H-decorated O vacancy near the interface of amorphous HfO$_2$ on amorphous SiO$_2$ (within non-crystalline SiO$_2$, 5.5 Å from interface no. 1) was studied in r2SCAN meta-GGA (remark: one site in one model; a metastable level in HSE06; the passivant doesn't stay bonded at the defect; the same calculation in HSE06 missed its lab check), where its E$_t$ − E$_v$ (+3/+2), a-HfO$_2$ equals 1.44 eV.
Within r2SCAN meta-GGA, oxygen vacancy near the a-HfO$_2$/a-Al$_2$O$_3$ interface (at a depth of 3.0 Å in amorphous HfO$_2$ from interface 1, 3-fold coordinated by Hf) (remark: one site in one model; not converged with the cell's size; a lower structure may be missing; the same calculation in HSE06 missed its lab check) is found to have an E$_t$ − E$_v$ (+2/0), a-HfO$_2$ of 3.22 eV.